Computed values

| Formula | Symmetry | System | Method | Remark | Strain energy [meV atom⁻¹] | Mean in-plane stress σ_∥ (positive = tensile) [GPa] |
|---|---|---|---|---|---|---|
| IGZO | #160 | ε_biax = +3% in the (11-20) plane | DFT (PBEsol) | - | 15.62 | 7.381 |
| Hg4CdZnS2Se4 | #8 | ε_biax = +1.5% in the (100) plane | vdW-DF2 | - | 2.166 | 0.784 |
| kesterite CZTS | - | under biaxial strain of +2.4% in the (110) plane, other dimensions fixed | PET-OMat-S (machine-learned potential) | - | 11.03 | 3.419 |
| Ba3ZrTi2O9 | Pmm2 | +2% biaxial strain in the (010) plane | rigid-ion Morse (force field) | doubtful | 9.278 | 5.292 |